{"formula": "orthorhombic germanium monoselenide", "case": "nanosheet, 1 ML", "xc": "rev-vdW-DF2", "formation energy [eV atom⁻¹]": -0.1}
{"formula": "MgSnSb₂", "sg": "R3m", "case": "Cu substituting for Mg (CuMg), dopant: Cu, 25%", "xc": "DFT-PBEsol", "DOS near EF (about ±0.4 eV) [states/eV per atom]": 0.282}
{"formula": "covellite cupric sulfide", "case": "neutral Cu vacancy defect (VCu) (4-fold site), 36-atom supercell", "xc": "DFT-PBE", "DOS near EF (about ±0.4 eV) [states/eV per atom]": 0.383}
{"formula": "NbMo₅", "sg": "Cmmm", "xc": "PET-MAD-S 1.6 (machine-learned potential)", "V/N [Å^3/atom]": 16}
{"formula": "HfTiSiGeO8", "sg": "I-4m2", "xc": "HSEsol", "remark": "doubtful: it includes the strain energy of another functional's geometry", "ΔE_mix vs. I4̄m2 HfTiSi₂O₈ and I4̄m2 HfTiGe₂O₈ [meV/atom]": -4.968}
{"formula": "YVRu2", "sg": "P4/mmm", "xc": "SevenNet-0 (machine-learned potential)", "formation energy [eV atom⁻¹]": -0.3}
{"formula": "InBNSb (112̄0) surface", "sg": "P3m1", "case": "7.2-Å-thick slab", "xc": "DFT-r2SCAN", "remark": "doubtful: it includes the strain energy of another functional's geometry", "surface energy γ [J/m²]": 0.3}
{"formula": "InN", "sg": "F-43m", "case": "neutral Cu interstitial, 32-atom cell, In-rich", "xc": "WC", "remark": "doubtful: it includes the strain energy of another functional's geometry", "formation energy [eV]": 2.3}